Simulation summary

According to transition-state theory on rev-vdW-DF2//r2SCAN+rVV10, the reaction OH* + aniline → NHPh* + H2O on β-Si3N4(0001) slab carrying 6.0 OH and 6.0 NH surface groups per nm² (1.50 nm² cell, gas at 10 Pa) (remark: this method missed its lab check on sticking probabilities; the slab has a lower form) has a Arrhenius activation energy of the reaction from the adsorbed state (250 °C) of 2.42 eV, a log10 of the rate constant of the reaction from the adsorbed state in s⁻¹ (250 °C) of -11.6, a log10 of the reverse rate constant in s⁻¹ (250 °C) of -1.6 and a log10 of the reaction probability per collision (250 °C) of -23.1.